When ordered In0.6Al0.2Ga0.2P0.2As0.8 (#5) is calculated with DFT-PBEsol, the energy of mixing from In3Al2PAs4 and In3Ga2PAs4 in the Imm2 structure is 1.015 meV/atom.